Calculated properties

At the DFT (PBE) level, NaAgSe (P4/nmm) (+0.75% biaxial strain in the (001) plane) (remark: doubtful: the pseudopotential, basis or grid may have caused an error; without LO-TO splitting) shows a highest-frequency Γ mode without LO–TO splitting of 152 cm-1. At the r2SCAN meta-GGA level, IrAl3 (R-3m) shows an E_form of -0.38 eV/atom. According to MACE-MPA-0 (machine-learned potential), ordered Hf0.5Zr0.5SiO4 (C2/m) has an E_form of -3.03 eV/atom. At the DFT-LDA level, Sn2CGe (P3m1) (remark: without LO-TO splitting) shows a highest-frequency Γ mode without LO–TO splitting of 534 cm-1. According to DFT (PBEsol), MgCdZnS3 (P3m1) has an elastic Debye temperature θ_D of 281.9 K. At the PBE+D3(BJ) level, Na4SrSe2F2 (P4/mmm) shows a direction-averaged hole mass m_h (harmonic mean) of 1.377 m₀. According to DFT-LDA, ordered Cs0.5Na0.5H (R-3m) has an electron effective mass of 0.49 m₀. According to DFT (PBE), ordered SnSe0.5S0.5 (P4/mmm) has a cell volume per atom of 26.4 Å3/atom. At the DFT (PBEsol) level, Pb2HfSnO6 (P4/mmm) shows an electron effective mass of 0.28 m₀. According to DFT (PBEsol), ordered Ge0.5Si0.5O2 (P21212) ((100) plane strained biaxially by +2.4%) has a strain energy of 15.26 meV per atom and an average in-plane normal stress (+ tensile, − compressive) of 12.07 GPa. According to DFT (PBEsol), In5BP2As4 (P1) (remark: doubtful: it includes the strain energy of another functional's geometry) has an E_form of -0.02 eV/atom. At the DFT (PBEsol) level, Rb2TeF6 (Fm-3m) shows a calculated smallest direct gap of 4.125 eV. At the PBE+D4 level, CuAgCl2 (P-4m2) (at a pressure of 3 GPa) (remark: without LO-TO splitting) shows a highest-frequency Γ mode without LO–TO splitting of 266 cm-1. According to DFT (PBEsol), LiGaW2O8 (P2/c) (+1.5% shear strain between [001] and [010]) has a strain energy of 0.589 meV per atom and a shear stress τ of 1.185 GPa. According to DFT-LDA, 2H-silver has a lowest optical phonon frequency at Γ (imaginary shown as negative) of 74.37 cm-1. At the DFT (PBE) level, MgMnBi (F-43m) shows a magnetization M of 1.30 μB per atom. According to DFT (PBEsol), LuNbC2 (R-3m) has a cell volume per atom of 12.3 Å3/atom. At the DFT (PBE) level, a sheet of GeTe shows a lowest optical phonon frequency at Γ (imaginary shown as negative) of 57.79 cm-1. At the PET-OMAD-S (machine-learned potential) level, Ga5AlN6 (P3m1) shows an elastic stiffness coefficient c44 of 88.95 GPa, a Hill-averaged Poisson ratio of 0.265, an empirical-model Hv of 15.67 GPa, a polycrystalline longitudinal elastic wave velocity v_l of 7.566 km s⁻¹, an aggregate shear-wave velocity V_S of 4.281 km s⁻¹ and an elastic Debye temperature θ_D of 633.0 K. According to DFT (PBE), a two-dimensional (2D) nanosheet of SnBi2Te4 has an EA of 4.40 eV. At the DFT-LDA level, Na2Mn2CS (P4mm) shows a density of states within about 0.2 eV of the Fermi energy of 0.645 states/eV per atom, a spin polarization near E_F of -31.04 % and a maximum local spin moment of 1.127 Bohr magnetons. According to r²SCAN+D3(BJ), SbGaSe2Te (P3m1) has a cell volume per atom of 26.1 Å3/atom. According to RPBE, MnSe2 (Pa-3) has a density of states within about 0.4 eV of the Fermi energy of 0.591 states/eV per atom, a spin polarization near E_F of -84.19 % and a maximum local spin moment of 1.161 Bohr magnetons. In the lab, MnSe2 (pyrite, Pa-3) shows an ordered moment of 5 μB (for Mn). At the DFT (PBE) level, HfZrCN (P3m1) shows an E_form of -0.80 eV/atom. At the PET-MAD-S 1.6 (machine-learned potential) level, TaNbCN (P3m1) shows a cell volume per atom of 13.6 Å3/atom. According to PET-OMat-S (machine-learned potential), ordered Cd2MnS1.5Se1.5 (P3m1) has a lowest optical phonon frequency at Γ (imaginary shown as negative) of 22.96 cm-1. According to PBE0, TiSiC2 (P63mc) (+3% [0001] uniaxial strain) has a calculated energy band gap of 2.60 eV. According to DFT (PBE), Cu2SiPAs (P4mm) (remark: doubtful) has a density of states within about 0.2 eV of the Fermi energy of 0.317 states/eV per atom. At the PBE+D3(BJ) level, ordered MoSe1.5Te0.5 (P3m1) ((0001) plane strained biaxially by +1.5%) (remark: doubtful) shows an electron effective mass of 0.71 m₀. According to PBE0, Janus SnSSe (P3m1) has a calculated smallest direct gap of 2.563 eV. According to rigid-ion Morse (force field), ordered Sn0.5Si0.5O2 (Cmmm) ((001) plane strained biaxially by +0.5%) has a cell volume per atom of 10.1 Å3/atom. At the DFT-LDA level, molybdenum(VI) oxide (Pna21) (strained +1.5% in shear between [001] and [010]) shows an electron effective mass of 0.47 m₀.